1. CsLa2LiS4 (Cmcm), element: Li: r2SCAN+rVV10, harmonic lowest optical phonon at Γ (negative if imaginary) by r2SCAN 41 cm⁻¹, highest phonon at Γ without the LO shift by r2SCAN 435 cm⁻¹, lowest phonon among the waves that double the cell (negative if imaginary) by r2SCAN 25 cm⁻¹, most imaginary phonon (negative, or 0 if there is none) by r2SCAN 0 cm⁻¹, top of the phonon spectrum by r2SCAN 435 cm⁻¹, mean phonon frequency by r2SCAN 181 cm⁻¹
2. MnNi6Al (Fm-3m): r²SCAN density 8.16 g/cm³, energy above competing phases 17 meV/atom, cohesive energy 4.64 eV/atom, states at Fermi level 0.54 per eV per atom